Calculated properties

Q: What does DFT-PBEsol give for the (11-20) face of trigonal CrFeSeTe in P3m1 (3.9 Å slab)?
A: The DOS near E_F (about ±0.2 eV) is 1.140 states/eV per atom, the spin polarization near the Fermi level is -29.41 % and the maximum local spin moment is 2.467 μB.

Q: What does DFT-PBE give for WP2 in C2/m?
A: The DOS near E_F (about ±0.2 eV) is 0.274 states/eV per atom.

Q: What does DFT-PBEsol give for the (110) surface of rock-salt YSb in Fm-3m (13.0 Å film)?
A: The DOS near E_F (about ±0.2 eV) is 0.261 states/eV per atom.

Q: What does DFT-PBE give for D03 triiron aluminide?
A: The DOS near E_F (about ±0.2 eV) is 0.904 states/eV per atom, the Fermi-surface average of v_F is 2.528 10⁵ m/s, the spin polarization near the Fermi level is -47.03 % and the maximum local spin moment is 2.387 μB.
As measured, it has an ordered moment of 1.46 μB (D03, for Fe, Fe1 site).

Q: What does optB86b-vdW give for the (010) face of orthorhombic ordered NiGe0.5Si0.5 in Pmc21 (16.9 Å slab)?
A: The DOS near E_F (about ±0.2 eV) is 0.434 states/eV per atom.

Q: What does DFT-PBEsol give for the (010) face of orthorhombic TiPdSi2 in Pmn21 (5.7 Å slab) (remark: doubtful)?
A: The DOS near E_F (about ±0.2 eV) is 0.544 states/eV per atom.

Q: What does r2SCAN+SOC give for the (11-20) face of hexagonal ScAuGe in P63mc (6.5 Å slab)?
A: The DOS near E_F (about ±0.2 eV) is 0.631 states/eV per atom.

Task: estimate the rSCAN result for a slab cut parallel to the (100) plane of ordered Ti0.5Zr0.5 (film thickness ca. 8 Å, Miller–Bravais indices {11-20} in the underlying hexagonal lattice).
Answer: DOS near E_F (about ±0.2 eV) 1.037 states/eV per atom